Computed values

isomerization of the cyclic adsorbate cyclo[CCCH(O)CHCH]* to ring-opened CHCHCCCHO* on Mo(321) by optB88-vdW//rev-vdW-DF2 (remark: the same calculation in rev-vdW-DF2 missed its lab check) → activation barrier from the adsorbed reactant 0.43 eV
CH3CHCHCH2* → CH2CHCHCH2* + H* on Ru(10-11) by rev-vdW-DF2 (remark: this method missed its lab check) → activation barrier from the adsorbed reactant 0.29 eV
the reaction Rh(cyclo[CCH2CH2CHCHCH2CH2CH])* → Rh* + cyclo[CCH2CH2CHCHCH2CH2CH]* on Rh(211) by optB88-vdW//rev-vdW-DF2 (remark: the same calculation in rev-vdW-DF2 missed its lab check; DFT didn't follow the whole path; the saddle is mainly another motion than the bond's breaking) → activation barrier from the adsorbed reactant 1.53 eV